ZnGaInO4 in No. 10, Os-on-Ga substitution (Os_{Ga}), with its cations ordered, in its lowest form at each charge by hybrid DFT (HSE06) (remark: the spin is unsure; not checked against measurements) → formation energy relative to the unstrained crystal at -1.5% hydrostatic volume strain, charge +1, Fermi energy at the valence band edge 109 meV, formation energy relative to the unstrained crystal at +1.5% hydrostatic volume strain, charge +1, Fermi energy at the valence band edge -101 meV, strain-induced shift in formation energy under -2% in-plane biaxial strain on (001), q = +1, E_F = E_VBM -33 meV, strain-induced shift in formation energy under +2% in-plane biaxial strain on (001), q = +1, E_F = E_VBM 34 meV, formation energy relative to the unstrained crystal at -1% strain under [100] uniaxial stress, charge +1, Fermi energy at the valence band edge 2 meV, formation energy relative to the unstrained crystal at +1% strain under [100] uniaxial stress, charge +1, Fermi energy at the valence band edge -3 meV
SiO2(101) surface (α-cristobalite) bearing 4.9 OH/nm² as single silanols, reaction O-HfCl3* + H2O + H2O → O-HfCl2(OH)* + HCl + H2O (co-reactant's ligand exchange; following O-H* + HfCl4 → O-HfCl3* + HCl; the grafted Hf is bonded to one O and one OH of the surface), 1.63 nm² cell by RPBE//r2SCAN+rVV10 (remark: r2SCAN+rVV10 missed its lab check on barriers; a lower path may exist; the saddle may be that of another motion) → activation energy from the adsorbed state 1.05 eV, relative energy of the transition state (zero = separated reactants) 0.19 eV, reverse reaction barrier relative to the adsorbed product state 0.24 eV, overall activation energy, largest rise from any state to a later one, with desorption included 1.09 eV
gaseous Mo(NtBu)2Me⁺, singlet, cation of: bis(tert-butylimido)(methyl)molybdenum by ωB97X-D3(BJ) → ZPE 7.951 eV
monoclinic (P21/c) HfO2 where V occupies 6.25% of the cation sites and N occupies 3.12% of the anion sites, stress-free, one quasi-random Hf30V2O62N2 cell by r2SCAN+rVV10 → ECN of N 1.0, mean bond length at N sites 1.618 Å
amorphous oxide with a metal composition of In:Ga:Zn = 2:1:1, O atom (bonded to 2 In and 1 Zn; 3.13 Å from the defect) at an O vacancy holding one H (charge +1; as H on metal; the missing O was bonded to 3 In and 1 Zn; nearest metals Zn at 1.9 Å, In at 2.1 Å, In at 2.5 Å, In at 2.6 Å and Zn at 3.5 Å) by DFT (r2SCAN) (remark: such values missed their lab check; a learned potential made the glass) → ¹⁷O quadrupolar coupling constant C_Q 6.52 MHz, quadrupolar asymmetry parameter η_Q 0.25
TiN(111) with a mixed O/OH termination (O:OH = 2:1) filling all sites of the next N layer, N atom (in C6H19N2Si, which has no bond to the surface; bonded to 2 C and Si) of reacted SiMe2(NMe2)2 (turned into C6H19N2Si (with H from the slab, with no bond to the surface)), coverage 1.08 per nm² by RPBE ΔSCF on r2SCAN+rVV10 geometries (remark: not checked against measurements; an idealized termination; other products may be lower; the hole is probably overscreened in this small cell; a charge-transfer final state, so the main line may lie higher) → N 1s core-electron binding energy shift (ΔCEBE) from N attached to 2 C and one Si in an isolated SiMe2(NMe2)2 molecule after adding the work function of the surface without adsorbate 0.31 eV
clean W(110) surface, reaction C4H9* + H2O → C4H10 + OH* at a full inhibitor layer of butanethiol (bound by BuSH → C4H9* + S* + ½ H2; 2.7 per nm²), 1.48 nm² cell by r2SCAN+rVV10 → d_TS(H–C) of the bond formed in the reaction 1.76 Å, d_TS(O–H) of the bond cleaved in the reaction 1.01 Å, C-W interatomic distance at the TS geometry (min. of 4 bonds broken in the reaction) 2.33 Å, longest of the 4 scissile C–W bond lengths in the TS geometry 3.75 Å, TS imaginary frequency (lower bound) 89 cm⁻¹, zero-point energy correction to the transition-state energy relative to the separated reactants 0.10 eV
bare β-Si3N4(0001), etch step *NH2 + *NH → *N + NH3(g) (NH3 forming from NH2 and a neighbouring NH; once the site has reacted with 3 HCl), 1.50 nm² cell by rev-vdW-DF2//r2SCAN+rVV10 (remark: not checked against measurements; the initial surface may have a lower form; the surface is metastable, as it has a lower form) → activation energy E_a 1.08 eV, activation energy of the reverse reaction, measured from the adsorbed products 1.36 eV, overall energy barrier, desorption included (largest energy rise from any state to any later state) 1.84 eV
V_O defect in the interface region of a-HfO2 on a-SiO2, 1.5 Å into the amorphous SiO2 from interface 1, total charge +1, reaction: H in the O vacancy → the vacancy + H on a nearby anion by DFT (r2SCAN) (remark: one path at one site in one model; more than one step, with one saddle converged; only H's modes are counted; not checked against measurements) → ΔE_ZPE‡ (forward, H) -0.075 eV, ΔZPE of the forward barrier for D -0.053 eV, ZPVE correction to the reverse reaction barrier with H -0.145 eV, change in reverse barrier height due to zero-point energy, D case -0.103 eV, ZPE correction to ΔE_rxn with ordinary hydrogen (protium) 0.070 eV, reaction ZPE change, products minus reactants, with D 0.050 eV
one Ga adatom on unsupported graphene with a tri-vacancy by HSE06+rVV10 on r2SCAN+rVV10 geometries (remark: the same calculation in r2SCAN+rVV10 missed its lab check; the path didn't fully converge) → energy of the transition state for crossing the sheet, with the free atom as zero -3.15 eV, relative energy of the pass-through transition state (zero: adatom on pristine sheet) -2.15 eV
diamond cubic Si, H in an interstitial position (H_{i}), charge -1, no free-carrier scattering, 1e20 defects/cm³ by r2SCAN + T-matrix and Boltzmann transport (remark: this method missed its lab check on dopants that give free carriers) → κ_ph at T = 200 K 205 W m-1 K-1, κ_ph at T = 400 K 91.1 W m-1 K-1, κ_ph at T = 600 K 59.1 W m-1 K-1
bare Mo(110), reaction Mo(NMe2)4 → C8H23MoN4* + H* (by C-H scission; Mo(NMe2)4 = tetrakis(dimethylamido)molybdenum) at a full inhibitor layer of butanethiol (bound by BuSH → C4H9S* + ½ H2; 5.9 per nm²), less one molecule per cell,, 1.54 nm² cell, gas at 10 Pa by transition-state theory on r2SCAN+rVV10 (remark: not checked against measurements; a higher saddle may lie on the way; an unconfirmed saddle; its electronic state is in doubt; with estimated vibrations) → Arrhenius activation energy of the reaction from the adsorbed state at 250 °C 3.12 eV, log10 of the prefactor of the reaction from the adsorbed state in s⁻¹ at 250 °C 9.4, log10[k(250 °C)/s⁻¹] for the adsorbed precursor state reacting -20.7
Ruddlesden-Popper Sr2TiO4 with 1 Hf for Ti in 4 formula units, stress-free, space group P4/m by r2SCAN+rVV10 (remark: not checked against measurements) → ECoN(Hf) 6, maximum displacement of hafnium atoms from their ideal sites 0.00 Å, average distance from Ti to its bonded neighbors 1.957 Å, minimum Ti bond distance d_min 1.919 Å, ECoN(Ti) 6, maximum displacement of titanium atoms from their ideal sites 0.00 Å
model ruthenium native oxide, disordered RuO2 on Ru(0001), OH density 3.8 per nm², reaction pyridine → C5H4N* + H* (by C-H scission), 1.57 nm² cell by rev-vdW-DF2//r2SCAN+rVV10 (remark: r2SCAN+rVV10 missed its lab check on barriers; its electronic state is in doubt; one patch of a glass that a learned potential made) → ΔE_TS (vs. separated reactants) 0.09 eV
gaseous MnF2⁻, anion of: manganese difluoride by ωB97M-V//ωB97X-D3(BJ) → ground-state spin multiplicity (2S + 1) 5
H-covered 4H-SiC(0001), reaction H* + H* → H2(g) (recombinative desorption) at two neighbouring top atoms (Si-H and Si-H), 0.98 nm² cell by HSE06-D3(BJ)//r2SCAN+rVV10 (remark: r2SCAN+rVV10 missed its lab check on barriers; a spin crossing wasn't calculated; a structure isn't fully relaxed; its electronic state is in doubt) → reverse reaction barrier relative to the adsorbed product state 0.01 eV
an isolated pair of neutral Kr and Hf atoms, lowest electronic state found, relative to the separate atoms by scalar-relativistic LDA (remark: not checked against measurements; lacks spin-orbit coupling, which matters here) → interaction potential at an internuclear distance of 3 Å -0.063 eV, interaction potential at an internuclear distance of 3.25 Å -0.077 eV, interaction potential at an internuclear distance of 3.5 Å -0.076 eV
GaPd2Y in No. 62, r2SCAN structure, axes c < b < a by hybrid DFT (HSE06) → specific Sharvin conductance, (001) plane 0.371 ×10¹⁵ S/m², specific Sharvin conductance, (100) plane 0.401 ×10¹⁵ S/m², specific Sharvin conductance, (010) plane 0.569 ×10¹⁵ S/m², specific Sharvin conductance, (110) plane 0.510 ×10¹⁵ S/m², specific Sharvin conductance, (101) plane 0.385 ×10¹⁵ S/m², specific Sharvin conductance, (011) plane 0.466 ×10¹⁵ S/m²
amorphous oxide with a metal composition of In:Ga:Zn = 2:3:1, Ga atom (neighbours O at 1.84, 1.87, 1.88 and 1.88 Å; nearest metal Ga at 3.23 Å; 4.31 Å from the defect) at an O vacancy holding one H (charge 0; as H on metal; the missing O was bonded to 2 In and 2 Ga; nearest metals In at 1.7 Å, Zn at 1.8 Å, Ga at 2.2 Å, Ga at 3.2 Å and Ga at 3.6 Å) by HSE06 on r2SCAN geometries (remark: not checked against measurements; a learned potential made the glass; it may ionize in a larger cell; this method's Ga and In couplings were 30 to 70% too small in two measured radicals; the isotropic part lacks core polarization; this form is never the stable one in HSE06) → a_iso for ⁶⁹Ga 97.0 MHz, smallest-magnitude ⁶⁹Ga A-tensor principal value 94.0 MHz, principal ⁶⁹Ga hyperfine coupling constant of intermediate magnitude 94.0 MHz, principal ⁶⁹Ga HFCC (largest in magnitude) 103 MHz
polar orthorhombic (Pca21) HfO2 with Zr on 50% of the cation sites, with the dopants filling adjacent cation planes in turn, normal to the polar phase's a axis, stress-free, Hf16Zr16O64 cell, uniform polarization reversal with oxygen crossing the cation planes, through Pbcm by DFT (LDA) (remark: the same calculation in r2SCAN+rVV10 missed its lab check; real films switch at far lower fields) → intrinsic coercive field from the maximum slope of the switching path, forward 16.2 MV/cm, intrinsic switching field from the maximum slope of the energy path, backward 16.2 MV/cm
CH3C(CH2)NCCH3_ads → CH3C(CH)NCCH3_ads + H_ads on silicon-terminated CoSi2(111) by RPBE//rev-vdW-DF2 → activation energy from the adsorbed reactant 0.77 eV
gaseous IrH(PF3)3, name: hydridotris(trifluorophosphine)iridium by ωB97M-V//ωB97X-D3(BJ) (remark: not checked against measurements) → first vertical ionization energy 8.87 eV, adiabatic ionisation potential (AIP) 8.25 eV, vertical electron affinity EA_v 1.22 eV, adiabatic electron affinity E_ea 2.15 eV, VDE (anion) 3.22 eV
free pair of neutral carbon and molybdenum atoms, lowest electronic state found, relative to the separate atoms by scalar-relativistic r2SCAN (remark: not checked against measurements) → interaction potential at an internuclear distance of 0.4 Å 1002.1 eV, interaction potential at an internuclear distance of 0.45 Å 724.4 eV, interaction potential at an internuclear distance of 0.5 Å 537.2 eV, interaction potential at an internuclear distance of 0.6 Å 309.6 eV, interaction potential at an internuclear distance of 0.7 Å 180.6 eV, interaction potential at an internuclear distance of 0.8 Å 104.4 eV
parallel-plate capacitor of wurtzite-type Al0.67Sc0.33N(0001) with both Pd(111) plates grounded, 8 cation planes thick, ordered alloy with zigzag chains of the rarer cation, fcc Pd strained to fit the film, abrupt single-domain model by PBEsol on r2SCAN+rVV10 geometries (remark: the same calculation in r2SCAN+rVV10 missed its lab check; includes any change in the interface's bonding) → ΔΦ_B for electrons (P away from electrode − P toward electrode) 0.24 eV